First-principles data

LDA run on NbWMoS6 (space group Cm), 2D slab, layer count 2 finished: work function = 6.11 eV
PBEsol run on Ga3AsP2 (space group Cmc21), (100) surface, 5.8 Å film finished: electron affinity = 4.58 eV
PBEsol run on Lu4AlNbO10 (space group Cc), neutral O vacancy (VO) (site 5 of 10), 32-atom supercell, elemental reference states (remark: doubtful: it includes the strain energy of another functional's geometry) finished: ΔEf = 6.00 eV
PBE run on Hf4CN3 (space group Pm-3m) finished: N(E) within ~0.4 eV of EF = 0.263 states/eV per atom, Voigt–Reuss–Hill shear modulus = 170.1 GPa, isotropic Young's modulus in the Voigt–Reuss–Hill (VRH) scheme = 418.4 GPa, mixing energy relative to HfN and HfC in the Fm-3m structure = -48.34 meV atom⁻¹, Poisson's ratio from the Hill-averaged bulk and shear moduli = 0.230, vL (polycrystal) = 6.032 km/s
r²SCAN+rVV10 run on BaGaO2F (space group P4/mmm) finished: elastic tensor component C44 = 89.89 GPa, Poisson's ratio from the Hill-averaged bulk and shear moduli = 0.248, vL (polycrystal) = 6.300 km/s, speed of sound (shear waves, polycrystal) = 3.649 km/s, θD from the mean sound velocity = 515.7 K
TPSS run on YSc2InN4 (space group P4mm), Hf substitutional on Sc (HfSc) (site 1 of 2), 1/8 substitution finished: theoretical electronic gap between occupied and empty levels = 0.000 eV
r2SCAN run on ThCd3 (space group P6_3/mmc), (0001) surface, 7.3-Å-thick slab finished: work function = 3.64 eV
LDA run on W2Se3Te (space group Pmc21), sheet, 1 layer (remark: doubtful) finished: electron affinity = 3.99 eV
r2SCAN run on Bi2Al4O9 (space group Pbam), neutral Bi vacancy (VBi), calculated in a cell of 30 atoms finished: net μ_spin per cell = 1 Bohr magnetons, highest spin moment of any atom = 0.539 Bohr magnetons
RPBE run on RuRhAl2 (space group P4/mmm), Au substitutional on Rh (AuRh), 25% Au doping finished: N(E) within ~0.4 eV of EF = 0.233 states/eV per atom
MACE-MPA-0 (machine-learned potential) run on In2AlSb3 (space group P3m1) finished: average volume per atom = 33.9 Å^3/atom
PBEsol run on V3Cr (space group Fm-3m) finished: theoretical band-gap energy = 0.00 eV